binary-encounter-Bethe (BEB) theory on Hartree-Fock orbitals with an ωB97M-V threshold gives gaseous SiCpMe (name: (cyclopentadienyl)(methyl)silicon) (remark: not checked against measurements) a peak total electron-impact ionization cross section of 17.7 Å² and an electron energy at the peak of the ionization cross section of 67 eV.

binary-encounter-Bethe (BEB) theory on Hartree-Fock orbitals with an ωB97M-V threshold gives gaseous NiCp(OH) (name: (cyclopentadienyl)(hydroxo)nickel) (remark: not checked against measurements; its ionization threshold is unsure; Hartree-Fock's electronic state may differ from DFT's) a peak total electron-impact ionization cross section of 14.4 Å² and an electron energy at the peak of the ionization cross section of 85 eV.

binary-encounter-Bethe (BEB) theory on Hartree-Fock orbitals with an ωB97M-V threshold predicts that gaseous AsH(NHMe)2 (name: bis(methylamino)arsine) (remark: not checked against measurements) has a peak total electron-impact ionization cross section of 14.4 Å² and an electron energy at the peak of the ionization cross section of 73 eV.

binary-encounter-Bethe (BEB) theory on Hartree-Fock orbitals with an ωB97M-V threshold gives gaseous Ni(CO)2(NH3) (name: amminedicarbonylnickel) (remark: not checked against measurements; its ionization threshold is unsure; Hartree-Fock's electronic state may differ from DFT's) a peak total electron-impact ionization cross section of 11.6 Å² and an electron energy at the peak of the ionization cross section of 104 eV.

binary-encounter-Bethe (BEB) theory on Hartree-Fock orbitals with an ωB97M-V threshold predicts that gaseous MoCp2F (name: bis(cyclopentadienyl)fluoromolybdenum) (remark: not checked against measurements; its ionization threshold is unsure; Hartree-Fock's electronic state may differ from DFT's) has a peak total electron-impact ionization cross section of 26.9 Å² and an electron energy at the peak of the ionization cross section of 78 eV.

binary-encounter-Bethe (BEB) theory on Hartree-Fock orbitals with an ωB97M-V threshold gives gaseous GeH3(NHtBu) (name: (tert-butylamino)germane) (remark: not checked against measurements) a peak total electron-impact ionization cross section of 17.2 Å² and an electron energy at the peak of the ionization cross section of 72 eV.

binary-encounter-Bethe (BEB) theory on Hartree-Fock orbitals with an ωB97M-V threshold gives gaseous HfI(NMe2) (name: (dimethylamido)iodohafnium) (remark: not checked against measurements; Hartree-Fock's electronic state may differ from DFT's) a peak total electron-impact ionization cross section of 17.9 Å² and an electron energy at the peak of the ionization cross section of 62 eV.

binary-encounter-Bethe (BEB) theory on Hartree-Fock orbitals with an ωB97M-V threshold predicts that gaseous Pd(CO)2 (name: dicarbonylpalladium) (remark: not checked against measurements; Hartree-Fock's electronic state may differ from DFT's) has a peak total electron-impact ionization cross section of 10.8 Å² and an electron energy at the peak of the ionization cross section of 92 eV.

binary-encounter-Bethe (BEB) theory on Hartree-Fock orbitals with an ωB97M-V threshold predicts that gaseous IrOCl3 (name: trichlorooxoiridium) (remark: not checked against measurements; Hartree-Fock's electronic state may differ from DFT's) has a peak total electron-impact ionization cross section of 14.4 Å² and an electron energy at the peak of the ionization cross section of 79 eV.

binary-encounter-Bethe (BEB) theory on Hartree-Fock orbitals with an ωB97M-V threshold predicts that gaseous Cu(NHMe) (name: (methylamido)copper) (remark: not checked against measurements; Hartree-Fock's electronic state may differ from DFT's) has a peak total electron-impact ionization cross section of 8.73 Å² and an electron energy at the peak of the ionization cross section of 90 eV.

binary-encounter-Bethe (BEB) theory on Hartree-Fock orbitals with an ωB97M-V threshold predicts that gaseous Sc(vinyl)Cl2 (name: dichloro(vinyl)scandium) (remark: not checked against measurements; Hartree-Fock's electronic state may differ from DFT's) has a peak total electron-impact ionization cross section of 14.1 Å² and an electron energy at the peak of the ionization cross section of 71 eV.

binary-encounter-Bethe (BEB) theory on Hartree-Fock orbitals with an ωB97M-V threshold predicts that gaseous mmp (name: 1-methoxy-2-methyl-2-propoxyl radical) has a peak total electron-impact ionization cross section of 15.3 Å².

binary-encounter-Bethe (BEB) theory on Hartree-Fock orbitals with an ωB97M-V threshold predicts that gaseous SiMe2(OiPr) (name: isopropoxodimethylsilicon) (remark: not checked against measurements) has a peak total electron-impact ionization cross section of 18.3 Å² and an electron energy at the peak of the ionization cross section of 75 eV.

binary-encounter-Bethe (BEB) theory on Hartree-Fock orbitals with an ωB97M-V threshold gives gaseous SiMe3Cl (name: chlorotrimethylsilane) (remark: not checked against measurements) a peak total electron-impact ionization cross section of 15.0 Å² and an electron energy at the peak of the ionization cross section of 70 eV.

binary-encounter-Bethe (BEB) theory on Hartree-Fock orbitals with an ωB97M-V threshold predicts that gaseous tmeda (name: tetramethylethylenediamine) has a peak total electron-impact ionization cross section of 20.6 Å².

binary-encounter-Bethe (BEB) theory on Hartree-Fock orbitals with an ωB97M-V threshold predicts that gaseous Fe(CO)3(SMe2) (name: tricarbonyl(dimethyl sulfide)iron) (remark: not checked against measurements; Hartree-Fock's electronic state may differ from DFT's; a ground state's spin is unsure) has a peak total electron-impact ionization cross section of 19.0 Å² and an electron energy at the peak of the ionization cross section of 90 eV.

binary-encounter-Bethe (BEB) theory on Hartree-Fock orbitals with an ωB97M-V threshold predicts that gaseous Ni(MeCp)H (name: hydrido(methylcyclopentadienyl)nickel) (remark: not checked against measurements; its ionization threshold is unsure; Hartree-Fock's electronic state may differ from DFT's) has a peak total electron-impact ionization cross section of 15.9 Å² and an electron energy at the peak of the ionization cross section of 78 eV.

binary-encounter-Bethe (BEB) theory on Hartree-Fock orbitals with an ωB97M-V threshold predicts that gaseous GaMeCl (name: chloro(methyl)gallium) (remark: not checked against measurements) has a peak total electron-impact ionization cross section of 9.31 Å² and an electron energy at the peak of the ionization cross section of 70 eV.

binary-encounter-Bethe (BEB) theory on Hartree-Fock orbitals with an ωB97M-V threshold predicts that gaseous Ag(PF3) (name: (trifluorophosphine)silver) (remark: not checked against measurements; Hartree-Fock's electronic state may differ from DFT's) has a peak total electron-impact ionization cross section of 10.0 Å² and an electron energy at the peak of the ionization cross section of 96 eV.

binary-encounter-Bethe (BEB) theory on Hartree-Fock orbitals with an ωB97M-V threshold gives gaseous InMe2(NH2) (name: amidodimethylindium) (remark: not checked against measurements) a peak total electron-impact ionization cross section of 13.3 Å² and an electron energy at the peak of the ionization cross section of 74 eV.

binary-encounter-Bethe (BEB) theory on Hartree-Fock orbitals with an ωB97M-V threshold predicts that gaseous FeCl2(CO)2 (name: dicarbonyldichloroiron) (remark: not checked against measurements; Hartree-Fock's electronic state may differ from DFT's) has a peak total electron-impact ionization cross section of 14.1 Å² and an electron energy at the peak of the ionization cross section of 82 eV.

binary-encounter-Bethe (BEB) theory on Hartree-Fock orbitals with an ωB97M-V threshold predicts that gaseous ZnMe(CH2Ph) (name: (benzyl)(methyl)zinc) (remark: not checked against measurements) has a peak total electron-impact ionization cross section of 21.1 Å² and an electron energy at the peak of the ionization cross section of 74 eV.

binary-encounter-Bethe (BEB) theory on Hartree-Fock orbitals with an ωB97M-V threshold gives gaseous NbF2Cl2 (name: dichlorodifluoroniobium) (remark: not checked against measurements; Hartree-Fock's electronic state may differ from DFT's) a peak total electron-impact ionization cross section of 11.2 Å² and an electron energy at the peak of the ionization cross section of 86 eV.

binary-encounter-Bethe (BEB) theory on Hartree-Fock orbitals with an ωB97M-V threshold gives gaseous SiMe2(NEtMe) (name: (ethylmethylamido)dimethylsilicon) (remark: not checked against measurements) a peak total electron-impact ionization cross section of 19.6 Å² and an electron energy at the peak of the ionization cross section of 72 eV.